amorphous InGaZnO4 of low density (5.24 g/cm³), O atom (neighbours Ga at 1.82 Å (which has 3 O), In at 2.09 Å (5 O), In at 2.14 Å (5 O); 3.21 Å from the defect) at an O vacancy holding one H (charge 0; as H on metal; the missing O was bonded to 1 Ga and 2 Zn; nearest metals Ga at 1.7 Å, Zn at 1.8 Å, Zn at 1.8 Å, In at 3.1 Å and Zn at 3.5 Å)
functional: HSE06 on r2SCAN geometries
remark: a learned potential made the glass; it may ionize in a larger cell; this form is never the stable one in HSE06
spin-up minus spin-down s-electron count in the atomic PAW sphere: 0.004 electrons
p-electron spin moment of the atom within its PAW sphere: 0.035 electrons